Simulation summary

compound, symmetry, case, method, remark, result
triclinic Cs₂SnHg₂Te₄, "P1̄, No. 2", "V_Cs⁰, 36-site supercell", DFT (PBEsol), -, mean outward shift of the defect site's first shell of neighbours -0.020 Å; largest shift of a host atom 0.163 Å
tetragonal ordered Rb₂S₀.₅Se₀.₅(101), "P4/mmm, No. 123", d_slab = 13.5 Å, HISS, -, electron affinity 0.85 eV
hexagonal Ti₄AlAsN₂, "P6̄m2, No. 187", "Alᵢ⁰, 32-site supercell", DFT (PBEsol), -, density of states within about 0.4 eV of the Fermi level 0.493 states/eV per atom
tetragonal RuPt₁₄Pd, "P4/mmm, No. 123", "V_Pt⁰ (site 2 of 5), relative to the pure elements, supercell of 32 atoms", r2SCAN meta-GGA, -, defect formation energy 1.00 eV
orthorhombic Ti₁₂InSn₃, "Pmmm, No. 47", "V_Ti⁰ (site 3 of 5), relative to the pure elements, supercell of 32 atoms", PET-OMAD-S (machine-learned potential), -, defect formation energy 1.71 eV
rhombohedral Li₂MgCoF₆, "R3, No. 146", "V_F⁰ (site 1 of 2), relative to the pure elements, supercell of 40 atoms", r²SCAN+rVV10, -, defect formation energy 6.30 eV
tetragonal Ti₄Nb₄Zn(100), "I4/mmm, No. 139", d_slab = 14.0 Å, HSE06 hybrid DFT, -, density of states within about 0.2 eV of the Fermi level 0.917 states/eV per atom
monoclinic Hg₂TeBr₃, "P2₁/c, No. 14", "V_Te⁰, relative to the pure elements, supercell of 24 atoms", r²SCAN+D3(BJ), -, defect formation energy 1.31 eV
CoAuSn6, R-3, "Fe substituting for Co, 1 in 4", DFT (PBEsol), doubtful, density of states within about 0.4 eV of the Fermi level 0.555 states/eV per atom
calcium metagermanate wollastonite, -, "Sn_Ge (site 2 of 3), 1/6 substitution", r²SCAN0, -, calculated widest gap near the Fermi level 6.165 eV; calculated gap between filled and empty levels 6.165 eV
tetragonal LaScP(100), "I4/mmm, No. 139", d_slab = 6.3 Å, HSE06 hybrid DFT, doubtful: it includes the strain energy of another functional's geometry, surface energy 1.02 J/m2
trigonal Ru₃Co₄Ge₂Si₂, "P3m1, No. 156", -, DFT (PBEsol), -, density of states within about 0.4 eV of the Fermi level 1.003 states/eV per atom; spin polarisation near the Fermi level -11.52 %; largest spin moment on one atom 1.293 μB